CoPtB2 in Amm2 | SevenNet-l3i5 (machine-learned potential) | average volume per atom 9.5 Å³ per atom